Calculated properties

At the DFT (r2SCAN) level, B1 LaS shows a resistivity at 300 K of 18.3 μΩ cm. Experiment gives it a resistivity of 25 μΩ cm (cubic).